DFT results

Q: What does rev-vdW-DF2 give for N in place of one Ti atom 2.2 Å below the TiN(100) surface (N relaxes off the site)?
A: The shortest d(N–Ti) is 2.06 Å.